Computed values

Ba2F2GaO4Sc (I4/mmm)
functional: GGA-PBEsol
formation energy referenced to the P4/mmm phases of BaGaO2F and BaScO2F: -25.50 meV/atom